Formula & System & Functional & Remark & Result \\
\hline
hydroxylated (11̄02) surface of α-Al₂O₃, with 4.1 terminal and 4.1 bridging OH per square nanometre & ordered monolayer of the silanetriol C12H28O3Si (O-H* + R-Si(OH)3 → O-Si(OH)2R* + H2O, R = dodecyl), 4.11 molecules per nm², 1 per cell & r²SCAN+rVV10 on rev-vdW-DF2 geometries & this kind of calculation missed its lab check; such changes were mostly too negative; the silanes aren't cross-linked; protons moved, so the layer isn't quite the equation's product & Φ_coated − Φ_uncoated (step in E_vac at zero band bending) 1.10 eV \\
pristine Cu(100) & ordered monolayer of the sulfonic acid C12H26O3S (R-SO3H → RSO3* + ½ H2, R = dodecyl), 5.26 molecules per nm², 2 per cell & BEEF-vdW on rev-vdW-DF2 geometries & this kind of calculation missed its lab check; such changes were mostly too negative & coating-induced work function change -0.39 eV \\
pristine Pt(111) & ordered monolayer of the amine C10H6F17N (R-NH2 → RNH2*, R = 1H,1H,2H,2H-perfluorodecyl), 2.5 molecules per nm², 1 per cell & r²SCAN+rVV10 on rev-vdW-DF2 geometries & this kind of calculation missed its lab check; such changes were mostly too negative & coating-induced work function change -1.44 eV \\
bare rutile SnO2(110) & ordered monolayer of the amine C10H6F17N (R-NH2 → RNH2*, R = 1H,1H,2H,2H-perfluorodecyl), 2.33 molecules per nm², 1 per cell & rev-vdW-DF2 & this kind of calculation missed its lab check; sensitive to the slab's thickness; such changes were mostly too negative & Φ_coated − Φ_uncoated (step in E_vac at zero band bending) -1.42 eV \\
bare Rh(111) & ordered monolayer of the phosphonic acid C4H11O3P (R-PO(OH)2 → RPO3H* + ½ H2, R = butyl), 3.22 molecules per nm², 1 per cell & r²SCAN+rVV10 on rev-vdW-DF2 geometries & this kind of calculation missed its lab check; such changes were mostly too negative & coating-induced work function change -1.30 eV \\
pristine Ta(110) & ordered monolayer of the carboxylic acid C12H24O2 (R-COOH → RCOO* + ½ H2, R = undecyl), 5.21 molecules per nm², 2 per cell & optB88-vdW on rev-vdW-DF2 geometries & this kind of calculation missed its lab check; such changes were mostly too negative; noisy by about 0.05 eV; a carboxylate has bent over, and binds through its carbon too & coating-induced work function change -1.21 eV \\
bare tetragonal SrTiO3(001), TiO2-ended & ordered monolayer of the phosphonic acid C8H19O3P (R-PO(OH)2 → RPO3H* + H*, R = octyl, H* on a surface anion), 3.3 molecules per nm², 1 per cell & r²SCAN+rVV10 on rev-vdW-DF2 geometries & this kind of calculation missed its lab check; such changes were mostly too negative & Φ_coated − Φ_uncoated (step in E_vac at zero band bending) -0.84 eV \\
bare rutile TiO2(110) & ordered monolayer of the carboxylic acid C19H38O2 (R-COOH → RCOO* + H*, R = octadecyl, H* on a surface anion), 5.23 molecules per nm², 2 per cell & optB88-vdW on rev-vdW-DF2 geometries & this kind of calculation missed its lab check; sensitive to the slab's thickness; such changes were mostly too negative; not every molecule is bonded to the surface; protons moved, so the layer isn't quite the equation's product & Φ_coated − Φ_uncoated (step in E_vac at zero band bending) -2.09 eV \\
pristine Ag(111) & ordered monolayer of the carboxylic acid C3H6O2 (R-COOH → RCOO* + ½ H2, R = ethyl), 4.63 molecules per nm², 1 per cell & BEEF-vdW on rev-vdW-DF2 geometries & this kind of calculation missed its lab check; such changes were mostly too negative & coating-induced work function change 0.08 eV \\
bare monoclinic HfO2(001) & ordered monolayer of the sulfonic acid C6H6O3S (R-SO3H → RSO3* + H*, R = phenyl, H* on a surface anion), 2.53 molecules per nm², 2 per cell & optB88-vdW on rev-vdW-DF2 geometries & this kind of calculation missed its lab check; such changes were mostly too negative; the surface may rebuild to a lower form; includes a rearrangement of the surface & Φ_coated − Φ_uncoated (step in E_vac at zero band bending) -0.93 eV \\
pristine Au(111) & ordered monolayer of the phosphonic acid C6H7O3P (R-PO(OH)2 → RPO3* + H2, R = phenyl), 3.92 molecules per nm², 2 per cell & optB88-vdW on rev-vdW-DF2 geometries & this kind of calculation missed its lab check; such changes were mostly too negative; noisy by about 0.05 eV; without the herringbone reconstruction & coating-induced work function change -0.17 eV \\
unmodified ZrO₂(1̄11) in the monoclinic phase & ordered monolayer of the phosphonic acid C6H2F5O3P (R-PO(OH)2 → RPO3H* + H*, R = pentafluorophenyl, H* on a surface anion), 2.25 molecules per nm², 1 per cell & r²SCAN+rVV10 on rev-vdW-DF2 geometries & this kind of calculation missed its lab check; such changes were mostly too negative; protons moved, so the layer isn't quite the equation's product & Φ_coated − Φ_uncoated (step in E_vac at zero band bending) 0.18 eV \\